{"formula": "CuPt9Pd2", "sg": "P4/mmm, No. 123", "xc": "DFT (r2SCAN)", "mean Bader charge (Pd) [e]": 0.19, "mean Bader charge (Pt) [e]": -0.10, "mean Bader charge (Cu) [e]": 0.50}
{"formula": "CoLa2Ca2", "sg": "P4/mmm, No. 123", "xc": "DFT (r2SCAN)", "mean Bader charge (Ca) [e]": 0.76, "mean Bader charge (La) [e]": 0.26, "mean Bader charge (Co) [e]": -2.06}
{"formula": "C32H20Br4N6NiS4", "sg": "P-1, No. 2", "xc": "r²SCAN+rVV10", "mean Bader charge (Ni) [e]": 0.52, "mean Bader charge (C) [e]": 0.18, "mean Bader charge (N) [e]": -1.31, "mean Bader charge (H) [e]": 0.11, "mean Bader charge (S) [e]": -0.14, "mean Bader charge (Br) [e]": -0.07}
{"formula": "IrBa2SbN", "sg": "P4/mmm, No. 123", "xc": "r²SCAN+rVV10", "mean Bader charge (Ba) [e]": 1.32, "mean Bader charge (Ir) [e]": -0.12, "mean Bader charge (Sb) [e]": -1.28, "mean Bader charge (N) [e]": -1.24}
{"formula": "HfZr5N3", "sg": "Cmmm", "xc": "DFT (r2SCAN)", "mean Bader charge (Hf) [e]": 0.84, "mean Bader charge (Zr) [e]": 1.03, "mean Bader charge (N) [e]": -2.00}
{"formula": "Al3Co3Si4", "sg": "Im-3m, No. 229", "xc": "DFT (r2SCAN)", "mean Bader charge (Co) [e]": -2.22, "mean Bader charge (Al) [e]": 1.78, "mean Bader charge (Si) [e]": 0.34}
{"formula": "Sc5Co2Pt", "sg": "I4/mcm", "xc": "DFT (r2SCAN)", "mean Bader charge (Sc) [e]": 1.42, "mean Bader charge (Co) [e]": -1.96, "mean Bader charge (Pt) [e]": -3.16}
{"formula": "Sc5YSb6", "sg": "C2/m, No. 12", "xc": "r²SCAN+rVV10", "mean Bader charge (Y) [e]": 1.70, "mean Bader charge (Sc) [e]": 1.59, "mean Bader charge (Sb) [e]": -1.60}
{"formula": "La2Ge2Bi", "sg": "Cmmm, No. 65", "xc": "r²SCAN+rVV10", "mean Bader charge (La) [e]": 1.39, "mean Bader charge (Ge) [e]": -0.92, "mean Bader charge (Bi) [e]": -0.94}
{"formula": "Pa2ScB6C3", "sg": "P6/mmm", "xc": "DFT (r2SCAN)", "mean Bader charge (Pa) [e]": 2.04, "mean Bader charge (Sc) [e]": 1.60, "mean Bader charge (B) [e]": 0.24, "mean Bader charge (C) [e]": -2.38}
{"formula": "HfTiCo2Bi2", "sg": "Pm", "xc": "DFT (r2SCAN)", "mean Bader charge (Hf) [e]": 1.50, "mean Bader charge (Ti) [e]": 1.32, "mean Bader charge (Co) [e]": -0.94, "mean Bader charge (Bi) [e]": -0.47}
{"formula": "Ga4Au9Ag2", "sg": "P-3m1, No. 164", "xc": "DFT (r2SCAN)", "mean Bader charge (Ag) [e]": 0.24, "mean Bader charge (Au) [e]": -0.37, "mean Bader charge (Ga) [e]": 0.72}